Calculated properties

ZnBe(SeCN)4 (P21) was studied in DD-RSH-CAM with spin-orbit coupling, where its calculated difference between the lowest direct and fundamental band gaps (E_dir − E_g) in DD-RSH-CAM equals 0.05 eV. Within DD-RSH-CAM with spin-orbit coupling, Cs2TeSeS (Cc) is found to have a calculated difference between the lowest direct and fundamental band gaps (E_dir − E_g) in DD-RSH-CAM of 0.02 eV.